Computed values

monoclinic HfO₂ with a fluorinated (001) face carrying bridging fluorine at an areal density of 7.6 nm⁻², F atom (bonded to C; F-C 1.37 Å; one of 3 alike) of intact adsorbed hexafluoroacetylacetone (enol), adsorbed at an areal density of 0.95/nm² by HSE06 ΔSCF on r2SCAN+rVV10 geometries (remark: not checked against measurements; one of several forms of this termination; the surface is metastable, as it has a lower form; at best metastable, as a reacted form is lower) => core-level F 1s binding-energy shift (relative to F bonded to C in gaseous Hhfac, F-C 1.35 Å) -1.46 eV
low-cristobalite SiO₂(101) with surface Si–CH₃ species at an areal density of 4.9 nm⁻², F atom (in C4F6; bonded to C; F-C 1.37 Å; one of 3 alike) of reacted hexafluorobutadiene (turned into C5H3F6 (with CH3 from the slab, on Si)), adsorbed at an areal density of 0.61/nm² by r2SCAN ΔSCF on r2SCAN+rVV10 geometries (remark: not checked against measurements; other products may be lower) => F 1s core-electron binding-energy shift relative to molecular C₄F₆ in the gas phase, F bound to C, mean over 6 atoms -2.37 eV, initial-state contribution to the F 1s core-level shift relative to F bonded to C in gaseous C₄F₆, a mean over 6 such atoms -1.53 eV, final-state component of the F 1s core-level shift (CLS) vs. F bonded to C in gas-phase C₄F₆, mean of 6 such atoms -0.84 eV